[r²SCAN-L] Ti4SnSiN2 in P-6m2: density of electronic states g(E) within roughly 0.4 eV on either side of the Fermi level = 0.588 states/eV per atom
[optB86b-vdW] tetragonal BiMg8 in I4/mmm, neutral vacant Mg site (next to 2 Bi and 10 Mg), periodic cell with 72 atoms (remark: doubtful): density of electronic states g(E) within roughly 0.4 eV on either side of the Fermi level = 0.402 states/eV per atom
[r²SCAN+D3(BJ)] TaWS2Te2 in P-6m2, Bi substituting for Te, 1 in 8: density of electronic states g(E) within roughly 0.4 eV on either side of the Fermi level = 0.465 states/eV per atom
[rev-vdW-DF2] cubic Mo13Nb3 in Pm-3m, Re on the Mo site (site 3 of 4), 1/26 substitution: density of electronic states g(E) within roughly 0.4 eV on either side of the Fermi level = 0.518 states/eV per atom
[PBEsol] La2Pd2Au3 in C2/m, neutral Pd-on-Au antisite (12-fold site), 28-atom cell: density of electronic states g(E) within roughly 0.4 eV on either side of the Fermi level = 0.473 states/eV per atom
[r²SCAN] trigonal Zr2HfSe3Te3 in P3m1, S on the Te site (site 3 of 3), 1/12 substitution: density of electronic states g(E) within roughly 0.4 eV on either side of the Fermi level = 0.190 states/eV per atom
[LDA] trigonal Co3Ru6Mo in P3m1: density of electronic states g(E) within roughly 0.4 eV on either side of the Fermi level = 1.084 states/eV per atom, spin polarisation in the vicinity of the Fermi level = -5.89 %, highest spin moment of any atom = 1.254 μB
[r²SCAN+SOC] Mg2Sc2Pd3Pt9 in I4/mmm: density of electronic states g(E) within roughly 0.4 eV on either side of the Fermi level = 0.767 states/eV per atom